{"formula": "gas-phase reaction SeH(OMe) → Se + MeOH", "xc": "ωB97M-V//PBE0-D3(BJ)", "remark": "not checked against measurements", "molar enthalpy of reaction, Δ_rH_m, at 298 K [kJ mol⁻¹]": 88.8, "reaction Gibbs energy, ΔrG, at T = 298 K and p = 1 bar [kJ mol⁻¹]": 54, "reaction Gibbs energy, ΔrG, at T = 500 K and p = 1 bar [kJ mol⁻¹]": 31, "reaction Gibbs energy, ΔrG, at T = 700 K and p = 1 bar [kJ mol⁻¹]": 8}
{"formula": "the gas-phase silylation IrCl(CO)3 + Si2H6 → Ir(SiH3)(CO)3 + SiH3Cl", "xc": "ωB97M-V//ωB97X-D3(BJ)", "remark": "not checked against measurements", "H(products) − H(reactants) at 298 K [kJ mol⁻¹]": -59.4, "molar Gibbs energy change on reaction at 100 °C and a pressure of 1 bar [kJ mol⁻¹]": -62.2, "molar Gibbs energy change on reaction at 200 °C and a pressure of 1 bar [kJ mol⁻¹]": -62.4, "molar Gibbs energy change on reaction at 300 °C and a pressure of 1 bar [kJ mol⁻¹]": -62.4, "molar Gibbs energy change on reaction at 400 °C and a pressure of 1 bar [kJ mol⁻¹]": -62.4}
{"formula": "gas-phase reaction IrH(CO)4 → Ir(CO)4 + H", "xc": "rev-vdW-DF2//PBE0-D3(BJ)", "remark": "not checked against measurements", "298 K enthalpy of reaction [kJ mol⁻¹]": 296.0}
{"formula": "gas-phase reaction La(OiPr)3 + NH3 → La(NH2)(OiPr)2 + iPrOH", "xc": "ωB97M(2)//PBE0-D3(BJ)", "remark": "not checked against measurements", "molar enthalpy of reaction, Δ_rH_m, at 298 K [kJ mol⁻¹]": 90.6}
{"formula": "the gas-phase reaction Al(CH3)3 + Si(OH)2(OSiH3)2 → Al(OSi(OH)(OSiH3)2)(CH3)2 + CH4", "case": "second reactant: a molecular model of a geminal silanol; surface modeled: silica", "xc": "ωB97M-V//ωB97X-D3(BJ)", "remark": "not checked against measurements; the new group bends back onto the metal, which a surface may not allow", "H(products) − H(reactants) at 298 K [kJ mol⁻¹]": -178.6, "molar Gibbs energy change on reaction at 100 °C and a pressure of 1 bar [kJ mol⁻¹]": -154.8, "molar Gibbs energy change on reaction at 200 °C and a pressure of 1 bar [kJ mol⁻¹]": -148.8, "molar Gibbs energy change on reaction at 300 °C and a pressure of 1 bar [kJ mol⁻¹]": -142.8, "molar Gibbs energy change on reaction at 400 °C and a pressure of 1 bar [kJ mol⁻¹]": -136.8}
{"formula": "gas-phase reaction SiMe(OMe)3 → SiHMe(OMe)2 + HCHO", "xc": "CCSD(T)//PBE0-D3(BJ)", "remark": "not checked against measurements", "molar enthalpy of reaction, Δ_rH_m, at 298 K [kJ mol⁻¹]": 203.8}
{"formula": "gas-phase protolysis WOCl4 + (CH3)3CNH2 → WO((CH3)3CNH)Cl3 + HCl", "xc": "ωB97M-V//ωB97X-D3(BJ)", "remark": "this method missed its lab check on transition metals' reaction enthalpies", "H(products) − H(reactants) at 298 K [kJ mol⁻¹]": -22.0, "molar Gibbs energy change on reaction at 100 °C and a pressure of 1 bar [kJ mol⁻¹]": -10.6, "molar Gibbs energy change on reaction at 200 °C and a pressure of 1 bar [kJ mol⁻¹]": -7.1, "molar Gibbs energy change on reaction at 300 °C and a pressure of 1 bar [kJ mol⁻¹]": -3.7, "molar Gibbs energy change on reaction at 400 °C and a pressure of 1 bar [kJ mol⁻¹]": -0.3}
{"formula": "gas-phase reaction Zn(NMe2)2 → ZnH(NMe2) + MeN=CH2", "xc": "ωB97M(2)//PBE0-D3(BJ)", "remark": "not checked against measurements", "molar enthalpy of reaction, Δ_rH_m, at 298 K [kJ mol⁻¹]": 95.9}
{"formula": "gas-phase reaction CH2CHC(O)CHCHCCH → CH2CHCO + CHCHCCH", "xc": "ωB97M-V//PBE0-D3(BJ)", "remark": "not checked against measurements", "298 K enthalpy of reaction [kJ mol⁻¹]": 399.2}
{"formula": "gas-phase reaction Ru(CH2CHCH2)2(cod) → Ru(CH2CHCH2)(cod) + CH2CHCH2", "case": "cod: 1,5-cyclooctadiene", "xc": "PBE0-D3(BJ)", "remark": "not checked against measurements", "298 K enthalpy of reaction [kJ mol⁻¹]": 229.1, "ΔS_rxn (298 K, 1 bar) [J/(mol K)]": 231}
{"formula": "gas-phase conversion of InCl3 to In(SiH3)Cl2 via silylation by Si2H6 with release of SiH3Cl", "xc": "PW6B95-D3(BJ)//ωB97X-D3(BJ)", "remark": "not checked against measurements", "H(products) − H(reactants) at 298 K [kJ mol⁻¹]": -35.6}
{"formula": "the gas-phase ligand exchange Ru(Me-amd)2(CO)2 + BH3 → RuH(Me-amd)(CO)2 + BH2N(C(CH3)(NCH3))(CH3)", "case": "Me-amd: N,N'-dimethylacetamidinate", "xc": "r2SCAN-D4//ωB97X-D3(BJ) (ωB97X-V for some structures)", "remark": "not checked against measurements", "H(products) − H(reactants) at 298 K [kJ mol⁻¹]": -83.9}
{"formula": "gas-phase ligand-exchange reaction RhCl(PF3)2 + SiH2Cl2 → RhH(PF3)2 + SiHCl3", "xc": "CCSD(T)//ωB97X-D3(BJ)", "remark": "not checked against measurements", "H(products) − H(reactants) at 298 K [kJ mol⁻¹]": 8.3}
{"formula": "homogeneous gas-phase ligand metathesis InCl3 + SiH3N(CH3)2 → In(N(CH3)2)Cl2 + SiH3Cl", "xc": "CCSD(T)//ωB97X-D3(BJ)", "remark": "not checked against measurements", "H(products) − H(reactants) at 298 K [kJ mol⁻¹]": 38.8}
{"formula": "gas-phase reaction CH3CH(CH3)NC(CH3)NC(CH3)CH3 → CH3C(CH3)NC(CH3)NH + CH3CHCH2", "xc": "rev-vdW-DF2//PBE0-D3(BJ)", "remark": "not checked against measurements", "298 K enthalpy of reaction [kJ mol⁻¹]": 81.2}
{"formula": "formation of Si(CH3)3 and H2 from SiH(CH3)3 and a free H atom via gas-phase abstraction", "xc": "PW6B95-D3(BJ)//ωB97X-D3(BJ)", "H(products) − H(reactants) at 298 K [kJ mol⁻¹]": -42.1}
{"formula": "gas-phase reaction La(nPr)3 → LaH(nPr)2 + propene", "xc": "CCSD(T)//PBE0-D3(BJ)", "remark": "not checked against measurements", "molar enthalpy of reaction, Δ_rH_m, at 298 K [kJ mol⁻¹]": 111.6}
{"formula": "gas-phase reaction Ti(CH3CH(CH3)O)4 → TiH(CH3CH(CH3)O)3 + CH3C(CH3)O", "xc": "RPBE//PBE0-D3(BJ)", "remark": "not checked against measurements", "298 K enthalpy of reaction [kJ mol⁻¹]": 142.3}
{"formula": "gas-phase reaction InH2(iBu) → InH3 + Me2C=CH2", "xc": "PBE0-D3(BJ)", "remark": "not checked against measurements", "molar enthalpy of reaction, Δ_rH_m, at 298 K [kJ mol⁻¹]": 91.7, "ΔS_rxn at 298 K and 1 bar [J/(mol K)]": 144}
{"formula": "the gas-phase oxidative addition RhCl(CO) + CH4 → RhH(CH3)Cl(CO)", "xc": "CCSD(T)//ωB97X-D3(BJ)", "remark": "the same calculation in ωB97M-V missed its lab check on transition metals' reaction enthalpies", "H(products) − H(reactants) at 298 K [kJ mol⁻¹]": -73.3}
{"formula": "the gas-phase reaction AgCp + H2O → Ag(OH) + CpH", "xc": "r2SCAN-D4//PBE0-D3(BJ)", "remark": "not checked against measurements", "molar enthalpy of reaction, Δ_rH_m, at 298 K [kJ mol⁻¹]": 70.7}
{"formula": "gas-phase reaction Hf(CH3O)3Cp + HOSiH2OSiH2OH → Hf(OSiH2OSiH2OH)(CH3O)2Cp + CH3OH", "case": "second reactant: a molecular model of a pair of neighbouring silanols; surface modeled: silica", "xc": "PW6B95-D3(BJ)//ωB97X-D3(BJ)", "remark": "not checked against measurements; the new group bends back onto the metal, which a surface may not allow", "H(products) − H(reactants) at 298 K [kJ mol⁻¹]": -45.7}
{"formula": "gas-phase reaction Al(C2H5)2(CH3O) → AlH(C2H5)2 + HCHO", "xc": "RPBE//PBE0-D3(BJ)", "remark": "not checked against measurements", "298 K enthalpy of reaction [kJ mol⁻¹]": 189.1}
{"formula": "gas-phase reaction Ir(acac)(cod) → Ir(cyclo[CH2CH2CHCHCH2CHCHCH])(acac) + H", "case": "acac: acetylacetonate, cod: 1,5-cyclooctadiene", "xc": "RPBE//PBE0-D3(BJ)", "remark": "not checked against measurements", "298 K enthalpy of reaction [kJ mol⁻¹]": 346.5}